Computed values

When Be13Ba in Fm-3c is calculated with DFT (PBEsol), the atomic volume is 10.4 Å3/atom.
When Al2NaCsTe2S2 in C2/m is calculated with r2SCAN+rVV10, the atomic volume is 30.8 Å3/atom.
We ran r2SCAN+U+rVV10 on Cr4Fe2O15 in C2 and found that its atomic volume is 15.0 Å3/atom.
When Ag8HgIn8GeTe7S7 in P1 is calculated with HSEsol, the atomic volume is 28.3 Å3/atom.